{"compound": "BaCuSn3", "space_group": "I4mm", "method": "DFT-PBE", "net magnetic moment [μB/atom]": 0.0}
{"compound": "BeCN2", "space_group": "I-4m2", "method": "HSE06+D3", "net magnetic moment [μB/atom]": 0.0}
{"compound": "cubic double perovskite barium zinc tungstate", "method": "DFT (r2SCAN)", "net magnetic moment [μB/atom]": 0.0}
{"compound": "tetragonal TiV₂H₄", "space_group": "I4/mmm", "method": "DFT (r2SCAN)", "net magnetic moment [μB/atom]": 0.0}
{"compound": "monoclinic TlBaAcCuO₅", "space_group": "P2₁", "method": "DFT (r2SCAN)", "net magnetic moment [μB/atom]": 0.0}
{"compound": "orthorhombic Li₃MnSnP₃", "space_group": "Pmmn", "method": "DFT (r2SCAN)", "net magnetic moment [μB/atom]": 0.0}
{"compound": "cubic KBaBi₂O₆", "space_group": "Fm3̄m", "method": "DFT-PBE", "net magnetic moment [μB/atom]": 0.0}
{"compound": "monoclinic KTl₂ZnCl₅", "space_group": "P2₁", "method": "r2SCAN+rVV10", "net magnetic moment [μB/atom]": 0.0}
{"compound": "tetragonal Tl₂(BF₄)F", "space_group": "I4̄2m", "method": "DFT (r2SCAN)", "net magnetic moment [μB/atom]": 0.0}
{"compound": "SrIn4", "space_group": "C2/m", "method": "DFT-PBE", "net magnetic moment [μB/atom]": 0.0}
{"compound": "hexagonal Sc₂Cu₃Si", "space_group": "P6₃/mmc", "method": "DFT (r2SCAN)", "net magnetic moment [μB/atom]": 0.0}
{"compound": "LiCa2Ge", "space_group": "Fm-3m", "method": "DFT (r2SCAN)", "net magnetic moment [μB/atom]": 0.0}